Calculated properties

Q: What does r2SCAN+U give for Ca2FeNbO6 in P21/c?
A: The theoretical density is 4.61 g/cc and the energy above the convex hull of competing phases is -20 meV/atom.

Q: What does r2SCAN+rVV10 give for rock-salt YbTe?
A: The theoretical density is 8.27 g/cc, the energy above the convex hull of competing phases is -224 meV/atom, the cohesive energy (E_coh) is 4.21 eV/atom and the DOS at EF is 0.44 per eV per atom.

Task: estimate the r2SCAN meta-GGA result for KPd4Se2Br4 in P-42m.
Answer: magnetic moment 0.00 μB/atom

Task: estimate the r2SCAN+D4 result for the (001) surface of LiSbS2 in Pnma.
Answer: ionization potential 5.23 eV